Simulation summary

GeSe2 [I-42d], (1 1 0) facet, 8.6 Å thick film by DFT-LDA -> ionization potential 6.08 eV